Computed values

intermetallic SrCoZn₆ (space group P4/mmm, No. 123) by PBEsol (remark: without LO-TO splitting) => top zone-centre optical mode 237 cm⁻¹
CuTlSe2 (space group I-42d) by r2SCAN => Hill shear modulus 19.46 GPa, polycrystalline Young's modulus (Hill) 51.27 GPa, elastic tensor component C11 69.37 GPa, elastic tensor component C12 47.73 GPa, elastic tensor component C13 37.09 GPa, elastic tensor component C33 50.69 GPa
AuIn2 (space group I4/mcm) by PBEsol => ΔEf -0.18 eV/atom [expt.: AuIn2 (Fm-3m): formation enthalpy -18 kcal/mol (298.15 K)]
ordered CaSe₀.₂₅Te₀.₇₅ (space group Cmmm, No. 65) by WC => hole effective mass mh* harmonically averaged over directions 0.335 mₑ
BeCdGe₂As₄ (space group I4̄, No. 82), +1% [001] uniaxial strain by PET-OMat-S (machine-learned potential) => volume 23.3 Å^3/atom
CsRbAuF6 (space group Cm), +3% biaxial strain in the (010) plane, other dimensions held by PBEsol => lowest optical-branch frequency at the BZ center (negative for an imaginary mode) 46.81 cm⁻¹
ordered Cs₀.₂₅Rb₀.₇₅O (space group C2, No. 5) by LDA (remark: doubtful) => hole effective mass mh* harmonically averaged over directions 4.239 mₑ
MoSiC₂ (space group R3m, No. 160) by PET-MAD-S 1.6 (machine-learned potential) => Hill shear modulus 108.4 GPa, polycrystalline Young's modulus (Hill) 278.2 GPa, elastic tensor component C11 387.7 GPa, elastic tensor component C12 127.1 GPa, elastic tensor component C13 115.0 GPa, elastic tensor component C33 435.0 GPa
intermetallic Zr₂AgAl (space group I4/mmm, No. 139), keeping the Zr₂ZnAl lattice by HSE12s => N(E) within ~0.2 eV of EF 0.655 states/eV per atom, mean carrier speed at the Fermi energy 4.637 10⁵ m/s
Ru7Rh (space group Fm-3m) by HSE06 => N(E) within ~0.2 eV of EF 0.790 states/eV per atom
Mg₄Pt₃AuAlGa (space group P1, No. 1) by r²SCAN+SOC => volume 17.6 Å^3/atom
Mg₃Zn₂S₃Se₂ (space group R3m, No. 160), -2.25% [11̄00] uniaxial strain by PBEsol => unit-cell parameter a 3.939 Å, cell parameter along the c axis 49.09 Å, ρ 3.402 g cm⁻³, nearest-neighbor distance averaged over all atoms 2.386 Å, d_min(Mg–first shell) 2.426 Å, maximum first-shell bond length around magnesium 2.579 Å
intermetallic Co₃Ga₂Al (space group P4/mmm, No. 123) by HSE06 => elastic tensor component C33 341.8 GPa, elastic tensor component C44 135.4 GPa, ν (Hill average) 0.253, polycrystalline longitudinal elastic wave velocity vl 6.615 km/s, transverse acoustic velocity vT in polycrystalline form 3.805 km/s, ΘD (elastic) 560.3 K
potassium sodium lead bromide (KNaPb₂Br₆) (space group R3, No. 146), +0.8% [11̄00] uniaxial strain by HSE06 => computed energy gap 3.49 eV
SrLuAgSe3 (space group C2/m) by PBEsol => B0 57 GPa
intermetallic Pt₂Cu₃ (space group R3̄m, No. 166), -2.4% isotropic strain within the (0001) plane by SevenNet-l3i5 (machine-learned potential) (remark: without LO-TO splitting) => top zone-centre optical mode 247 cm⁻¹
Mg3Zn2CdCl6 (space group C2/m) by PBEsol (remark: doubtful: it relaxed to a cell whose proportions differ from the given one's by over 8%) => mean electronic dielectric constant ε∞ 9.514, n_avg (long-wavelength limit, mean over directions) 3.085
zinc-blende BeS (space group F-43m), at 1.5 GPa by HSE06 => computed min. direct gap 6.939 eV
ScHfN2 (space group P63/mmc) by SCAN (remark: doubtful: it includes the strain energy of another functional's geometry) => ΔEf -2.04 eV/atom
Na2AlH5 (space group P4/mmm) by r2SCAN => ΔEf -0.22 eV/atom
4H hexagonal elemental silver, -1% isotropic strain within the (0001) plane by MN12-SX => N(E) within ~0.2 eV of EF 0.242 states/eV per atom, mean carrier speed at the Fermi energy 15.59 10⁵ m/s
Sr2Ca2IBr7 (space group Cm) by MACE-MPA-0+D3(BJ) (machine-learned potential) => ΔEf -2.34 eV/atom
strontium bismuth hydride (Sr₂BiH₂) (space group I4/mmm, No. 139) by optB86b-vdW+SOC => N(E) within ~0.4 eV of EF 0.157 states/eV per atom
intermetallic ZrAgAl (space group P6̄m2, No. 187), +1.5% uniaxial deformation along [0001], cell otherwise fixed by LDA => N(E) within ~0.2 eV of EF 0.690 states/eV per atom, mean carrier speed at the Fermi energy 3.647 10⁵ m/s